DFT results

We ran rev-vdW-DF2 on the band of the antisymmetric N-C stretch of CH3 bonded to N (mixed with the rock of CH3 bonded to N; skeletal bend at Ru bonded to N and 9 Ru; one mode per cell) at the reacting site before the step NMe2* + H* → HNMe2 (earlier: HNMe2 dissociates at a bond to H) on bare Ru(0001) (1.0 nm² cell) (remark: such values missed their lab check in r2SCAN+rVV10) and found that its vibrational frequency in the harmonic approximation is 1110 1/cm.

When the reaction SiHCl(g) → SiHCl* (addition to dangling bonds; one Si atom bonds to the bare site) at a bare C atom on otherwise H-saturated 4H-SiC(000-1) (a neighbouring C bears H, 0.98 nm² cell) is calculated with r2SCAN+rVV10, the zero-point vibrational contribution to the energy of reaction, with the separated reactants as the zero of energy and the product as the final state is 0.10 eV.

We ran DFT-r2SCAN on an O atom (bonded to 2 In and 2 Zn; 2.78 Å from the defect) at an O vacancy (charge +2; the missing O was bonded to 1 In, 1 Ga and 2 Zn; nearest metals In at 2.4 Å, Zn at 2.4 Å, Ga at 2.6 Å, Zn at 3.0 Å and Zn at 3.2 Å) in a-InGaZnO4 obtained at a quenching rate of 270 K ps⁻¹ (remark: such values missed their lab check; a learned potential made the glass) and found that its ¹⁷O quadrupolar coupling constant C_Q is 2.48 MHz and its η (EFG) is 0.64.

When atomic Br adsorbed on bare TiN(100) (coverage 0.86 per nm²) is calculated with rev-vdW-DF2, the shortest adsorbate–surface Br–Ti distance is 2.54 Å.

When gaseous SnH2F (name: fluorodihydridotin) is calculated with ωB97X-D3(BJ), the harmonic wavenumber of normal mode 1 of 6 in order of increasing frequency is 509 1/cm, the harmonic wavenumber of normal mode 2 of 6 in order of increasing frequency is 581 1/cm, the harmonic wavenumber of normal mode 3 of 6 in order of increasing frequency is 608 1/cm, the harmonic wavenumber of normal mode 4 of 6 in order of increasing frequency is 702 1/cm, the harmonic wavenumber of normal mode 5 of 6 in order of increasing frequency is 1872 1/cm and the harmonic wavenumber of normal mode 6 of 6 in order of increasing frequency is 1912 1/cm.

We ran optB88-vdW//rev-vdW-DF2 on the surface reaction CH2CHCH* → CHCHCH* + H* on the Si-terminated PtSi(011) surface (axes b < a < c) (remark: the same calculation in rev-vdW-DF2 missed its lab check; the barrier may be too low, as DFT didn't follow the whole path) and found that its activation energy from the adsorbed reactant is 1.58 eV.

We ran HSE06 on r2SCAN geometries on an In atom (bonded to 5 O; to 6 O without the defect; 3.77 Å from the defect) at an O vacancy holding one H (charge -1; as H on metal; the missing O was bonded to 1 In and 2 Ga; nearest metals In at 1.5 Å, Ga at 1.7 Å, Ga at 2.7 Å, Ga at 3.5 Å and In at 3.7 Å) in In-Ga-O in the amorphous phase (In:Ga at. ratio 1:1) (remark: such values missed their lab check, which had only other elements; a learned potential made the glass; metals trap two of the electrons, and in HSE06 such forms are almost never as stable as charge +1; the sign means little, as η is near 1) and found that its ¹¹⁵In NQCC (C_Q) is -243 MHz.

We ran LAK on r2SCAN geometries on an O atom (of a hydroxyl; neighbours Ga at 2.05 Å (which has 6 O), In at 2.26 Å (5 O), In at 2.54 Å (5 O); H at 0.984 Å; 0.98 Å from the defect) at interstitial H (charge +1; as a hydroxyl; nearest metals Ga at 2.4 Å, In at 2.6 Å, Zn at 2.6 Å, Ga at 2.8 Å and In at 3.1 Å) in amorphous mixed oxide of indium, gallium and zinc in the atomic proportions 3:2:1 (remark: such values missed their lab check; a learned potential made the glass) and found that its ¹⁷O quadrupolar coupling constant C_Q is -5.52 MHz and its η (EFG) is 0.53.

We ran harmonic transition-state theory on r2SCAN+rVV10//rev-vdW-DF2 on the reaction AlH(Cp)* → Al(Cp)* + H* on Al/Sc-terminated Al3Sc(111) (remark: the same calculation in rev-vdW-DF2 missed its lab check on barriers) and found that its base-10 logarithm of the forward reaction rate constant in s⁻¹ at 200 °C is 11.1, its base-10 logarithm of the forward reaction rate constant in s⁻¹ at 300 °C is 11.5, its base-10 logarithm of the forward reaction rate constant in s⁻¹ at 400 °C is 11.8 and its log10 of the reverse rate coefficient in s⁻¹ per surface site at 300 °C, for unit coverages of the reacting species is 9.2.

When non-polar orthorhombic HfO2 (space group Pbcn) doped with 3.12 cat.% Ni and charge-balanced by oxygen vacancies on 1.56% of oxygen sites (stress-free, one quasi-random Hf31NiO63 cell) is calculated with HSE06 on r2SCAN+rVV10 geometries (remark: not checked against measurements), the top of the occupied states relative to that of the polar Pca2_1 phase, anion-aligned is 0.09 eV and the anion-aligned conduction band edge, with the polar Pca21 phase's conduction band edge as zero is -0.04 eV.

When the gas-phase ion-pair formation e⁻ + Rh(hfac)(CO)2 → Rh(CO)2⁺ + hfac⁻ + e⁻ (hfac: hexafluoroacetylacetonato) is calculated with PBE0-D3(BJ)//ωB97X-D3(BJ) (remark: not checked against measurements; a ground state's spin is unsure), the thermodynamic threshold energy at 0 K is 8.20 eV.

We ran r2SCAN-D4//ωB97X-D3(BJ) on the product complex of the gas-phase abstraction TiCpCl3 + SiH3 → TiCpCl2 + SiH3Cl (doublet) (remark: not checked against measurements) and found that its enthalpy change from the free reactants at 298 K is -91.2 kJ mol⁻¹.

When the etch step CH3Cl(g) → CH3 (on 1 Si) + Cl (on 1 Si) (CH3Cl breaking its C-Cl bond) on clean (111)-oriented CoSi2 surface terminating in a silicon–cobalt–silicon triple layer (1.10 nm² cell) is calculated with transition-state theory on rev-vdW-DF2//r2SCAN+rVV10 (remark: not checked against measurements; a structure isn't fully relaxed; its electronic state is in doubt), the log10 of the reaction rate per free site (s⁻¹) from the gas at 1 Torr and 25 °C is -9.4, the log10 of the reaction rate per free site (s⁻¹) from the gas at 1 Torr and 250 °C is -4.5, the log10 of the reaction rate per free site (s⁻¹) from the gas at 1 Torr and 600 °C is -1.6, the log10 k_ads→TS (s⁻¹) at 25 °C, adsorbed state as reactant is -2.5 and the log10 k_ads→TS (s⁻¹) at 250 °C, adsorbed state as reactant is 3.7.

We ran B2GP-PLYP-D3(BJ)//ωB97X-D3(BJ) on the gas-phase dissociative electron attachment e⁻ + AlH(iBu) → AlH + iBu⁻ (remark: not checked against measurements) and found that its thermodynamic threshold energy at 0 K is 1.81 eV.

When the reaction of surface-bound NH3 with one iodine adatom that leaves NH2 and HI adsorbed on the Mo/N-terminated (001) face of beta-phase Mo2N is calculated with harmonic transition-state theory on rev-vdW-DF2 (remark: this method missed its lab check on barriers), the log10 of the reverse rate coefficient in s⁻¹ per surface site at 300 °C, for unit coverages of the reacting species is 10.3.

We ran DFT-HSE06 on Co on the Ga site in zinc-blende gallium antimonide (space group F-43m) and found that its nearest-neighbour Co–Sb distance, charge state 0 is 2.57 Å, its Co displacement from the ideal lattice site, charge state 0 is 0.06 Å, its nearest-neighbour Co–Sb distance, charge state -1 is 2.58 Å and its Co displacement from the ideal lattice site, charge state -1 is 0.07 Å.